| Crystal | System | Functional | Density of states within about 0.2 eV of the Fermi energy [states/eV per atom] | Strain-induced change in total energy [meV per atom] | in-plane uniaxial stress (+ tensile, − compressive) [N/m] |
|---|---|---|---|---|---|
| MoNbS3Se | ultrathin sheet, uniaxially strained by +1.5% along a shortest lattice vector, transverse dimensions unchanged | PBE | 0.451 | 2.406 | 1.585 |